Calculated properties

vdW-DF3-opt1 gives Pt₄ZnCd₂Al (space group Fmm2) a calculated band gap of 0.0 eV. DFT (PBEsol) gives SrY2Ni4Ga2 (space group C2/m) a calculated band gap of 0.0 eV.